| formula | space group | system | method | remark | result |
|---|---|---|---|---|---|
| Zr$_8$N$_5$ | #115 | (112) facet, slab: large | RPBE | - | RPBE adsorption energy of CO -2.954 eV |
| Ni7Si3 | C2/m | - | revTPSS | - | magnetization M 0.00 Bohr magnetons per atom |
| Pb$_2$WO$_5$ | #12 | - | r2SCAN | - | magnetization M 0.00 Bohr magnetons per atom |
| zinc molybdate | #12 | - | r2SCAN+U | - | magnetization M 0.00 Bohr magnetons per atom |
| Ti$_2$AlGe$_3$ | #38 | - | r2SCAN | - | formation enthalpy -0.41 eV/atom |
| AgHg$_2$BS$_4$ | #31 | - | r2SCAN | - | magnetization M 0.00 Bohr magnetons per atom |
| Nb$_5$Te$_4$ | #87 | - | LDA | - | modulus of elasticity in shear 50 GPa; tensile modulus 130 GPa |
| MgGa$_2$SiN$_4$ | #31 | - | DD-r2SCANH with spin-orbit coupling | - | calculated band gap 5.21 eV |
| CuSb | #194 | - | r2SCAN | - | bulk modulus K 93 GPa |
| PrIrAl$_4$Si$_2$ | #123 | (102) facet | r2SCAN | - | surface energy σ 1.03 J m⁻² |
| ThMo$_2$Ge$_2$C | #123 | (101) facet | r2SCAN+rVV10 | - | surface energy σ 1.97 J m⁻² |
| Ti$_4$VGa$_3$ | #139 | (100) facet | r2SCAN | on (100), with the saddle 0.87 eV below the gas | r2SCAN E$_{act}$ for surface dissociation of H$_2$O (gas-phase initial state) 0.00 eV |
| Ba2MgOsO6 | Fm-3m | - | r2SCAN | - | modulus of elasticity in shear 77 GPa; tensile modulus 194 GPa |
| CaZn$_{11}$ | #141 | - | PBEsol | - | magnetization M 0.00 Bohr magnetons per atom |
| UMgPd$_6$ | #123 | (112) facet | r2SCAN | - | surface energy σ 1.42 J m⁻² |
| ScSbS3 | P21/m | - | r2SCAN+rVV10 | - | formation enthalpy -1.22 eV/atom |
| Hg$_3$ZnS$_4$ | #215 | Cl$_\text{S}$ | the study of a defect (r2SCAN+rVV10, against HSE06's band edges) | - | defect formation energy for a midgap Fermi level, minimized over the allowed atomic chemical potentials -0.22 eV |
| V$_2$Sb | #139 | - | PBEsol | - | cell volume per atom 16.8 A^3/atom |
| Ga$_3$AlP$_4$ | #121 | - | r2SCAN | - | modulus of elasticity in shear 56 GPa; tensile modulus 139 GPa |
| Cu3BS4 | I-42m | - | r2SCAN | - | modulus of elasticity in shear 39 GPa; tensile modulus 104 GPa |
| ZrCuAl | #74 | (121) facet | RPBE | - | RPBE-calculated hydrogen adsorption energy ΔE_H* -0.69 eV; RPBE-calculated sulfur adsorption energy ΔE_S* -2.63 eV; RPBE adsorption energy difference E$_{ads}$(H) − E$_{ads}$(S) 1.94 eV |
| Ta11ReSi24 | C2 | - | r2SCAN | - | crystallographic density D$_x$ 9.22 g/cm3; atomization energy per atom 6.19 eV/atom; density of states at the Fermi level 0.292 per eV per atom |
| CaAu$_3$Sn$_2$ | #12 | (001) facet | r2SCAN | - | surface energy σ 0.56 J m⁻² |
| Zr$_4$GaP | #124 | (111) facet | r2SCAN+rVV10 | - | surface energy σ 2.12 J m⁻² |